Within HSE06, a Na substitutional on Hf in m-HfO2 (charge -2, spin 1/2, about C1 symmetry, nucleus: Hf with 7 O at 2.04 to 2.26 Å, 4.01 Å from the atom with the most spin) (remark: this charge is never the stable one; the isotropic part lacks core polarization) is found to have a ¹⁷⁷Hf A-tensor eigenvalue of smallest magnitude of 7.67 MHz, a ¹⁷⁷Hf principal hyperfine coupling constant (middle by magnitude) of 7.79 MHz and a largest-magnitude principal value of the ¹⁷⁷Hf hyperfine tensor of 16.7 MHz.
the magnesium–bromine neutral-atom pair in isolation (state: lowest found, energy reference: free atoms) was studied in scalar-relativistic PBE0 (remark: not checked against measurements), where its pair potential V(r) at r = 0.5 Å equals 867.3 eV, its pair potential V(r) at r = 0.7 Å equals 295.7 eV, its pair potential V(r) at r = 0.8 Å equals 178.9 eV, its pair potential V(r) at r = 0.9 Å equals 113.9 eV, its pair potential V(r) at r = 1 Å equals 75.85 eV and its pair potential V(r) at r = 1.1 Å equals 52.01 eV.
The reaction O-H* + Si(OEt)4 → O-Si(OEt)3* + EtOH (first ligand exchange) on amorphous InGaZnO4 surface bearing 6.9 OH groups per nm² (1.16 nm² surface cell) was studied in RPBE//r2SCAN+rVV10 (remark: r2SCAN+rVV10 missed its lab check on barriers; one patch of a glass that a learned potential made), where its energy of the transition state above the separated reactants equals 1.46 eV, its backward barrier from the adsorbed products equals 1.29 eV and its overall barrier height, largest energy difference between any state and a later, higher one, counting desorption equals 1.49 eV.
the elementary step C2H6* → 2 CH3* on HfSi(210) with Si termination (indexed with b < c < a) was studied in rev-vdW-DF2, where its C–C distance at the transition state (breaking bond) equals 2.03 angstrom, its magnitude of the TS imaginary frequency with the slab atoms held fixed equals 510 cm-1, its Q_ads^TS (Bader, net) equals -0.41 e and its zero-point energy contribution to the forward activation barrier equals -0.14 eV.
Within r2SCAN, a Ga atom (neighbours O at 1.83, 1.88 and 1.95 Å; H at 1.57 and 1.98 Å; nearest metal Zn at 3.02 Å; 1.57 Å from the defect) at an O vacancy holding two H (charge 0; as two H on metals; the missing O was bonded to 3 Ga; nearest metals Ga at 1.8 Å, Ga at 2.0 Å, Ga at 2.4 Å, Ga at 2.8 Å and Zn at 3.2 Å) in amorphous oxide with a metal composition of In:Ga:Zn = 1:4:1 (remark: such values missed their lab check; a learned potential made the glass) is found to have a ⁷¹Ga quadrupolar coupling constant C_Q of -19.5 MHz and an EFG asymmetry parameter η of 0.80.
Within RPBE on rescaled r2SCAN geometries, WC [P-6m2, no. 187] (remark: not checked against measurements) is found to have a bulk ballistic G/A along [11-20] (T = 300 K) of 0.275 ×10¹⁵ S/m².
Within B2GP-PLYP-D3(BJ)//ωB97X-D3(BJ), the gas-phase dissociative ionization e⁻ + iPr-amd → CH3CNCH(CH3)2 + NiPr⁺ (rearranged) + 2 e⁻ (parent molecule: the neutral radical of the N,N'-diisopropylacetamidinato ligand) (remark: not checked against measurements) is found to have a thermochemical onset at 0 K of 9.71 eV.
Within PBEsol, chlorine solute at the Σ9 (221)[1-10] coincidence-site-lattice symmetric tilt boundary in bcc molybdenum (A = 0.89 nm² per solute) (remark: only its sign in r2SCAN was checked against measurements) is found to have a change in Griffith work of interfacial separation per solute atom (Rice-Wang, negative if embrittling), solute at the energetically preferred site on either fracture surface of -3.89 eV.